- bare Al(111), surface Al atom (bonded to 7 Al, and to Cl and W of the adsorbate; 0.3 Å above the adsorbate-free surface's top heavy atom) beside intact adsorbed WCl5, coverage 0.91 per nm²: r²SCAN ΔSCF on r²SCAN+rVV10 geometries (remark: its lab check passed, but had no case like this; may be in another magnetic state) BE(Al 2p3/2) relative to the Fermi edge with single-line experimental calibration 72.86 eV, Al 2p3/2 chemical shift referenced to the substrate's own Al 2p3/2 line 0.21 eV, Al 2p3/2 initial-state shift vs. the substrate line 0.46 eV, core-hole screening contribution to the Al 2p3/2 BE shift relative to the substrate signal -0.25 eV